compound; space group; system; method; remark; result
Pt; Fm-3m; I migration by the interstitial mechanism, on the way I takes a site of Pt and pushes that atom out, at the highest saddle for diffusion in three dimensions, I next to 6 Pt, host Pt displaced off the lattice sites; r2SCAN; run without spin, though r2SCAN would give the crystal moments; "I Bader charge 0.81 e; I Bader volume 15.0 Å3"
clean Cu(111); -; "I atom (bonded to 3 Cu of the surface; one of 2 alike) of reacted BI3 (split into BI (on Cu) and 2 × I (on Cu)), adsorption density 1.14 nm⁻²"; r²SCAN on r²SCAN+rVV10 geometries; other products may be lower; "ground-state partial charge on I from Bader analysis -0.30 e; q_Bader(I) with the core hole (hole charge included) 0.06 e; Bader electron gain ΔN of the adsorbate in response to core ionization (overestimates the transferred charge) 0.72"
Ni3Al; Pm-3m, no. 221; I trapped at a vacancy of Ni, 11 Ni and 1 Al neighbouring I, after migration of one Al from its own sublattice to that of Ni; r2SCAN; run without spin, though r2SCAN would give the crystal moments; "I Bader charge -0.08 e; I Bader volume 17.4 Å3"
clean (10-10) surface of AlN; -; I atom (bonded to Si, and to Al of the surface) of intact adsorbed SiH2I2, adsorption density 1.08 nm⁻²; r²SCAN on r²SCAN+rVV10 geometries; at best metastable, as a reacted form is lower; "ground-state partial charge on I from Bader analysis -0.65 e; q_Bader(I) with the core hole (hole charge included) 0.03 e; Bader electron gain ΔN of the adsorbate in response to core ionization (overestimates the transferred charge) 0.20"
TiN(111) with a full NH adlayer extending the nitrogen sublattice; -; "I atom (no bond to the surface; accepting 3 H bonds from N; one of 2 alike) of reacted SiH2I2 (split into SiH2 (on N) and 2 × I (with no bond to the surface)), adsorption density 1.08 nm⁻²"; r²SCAN on r²SCAN+rVV10 geometries; "an idealized termination; other products may be lower; a charge-transfer final state, so the main line may lie higher"; "q_Bader(I) with the core hole (hole charge included) 0.06 e; Bader electron gain ΔN of the adsorbate in response to core ionization (overestimates the transferred charge) 0.50"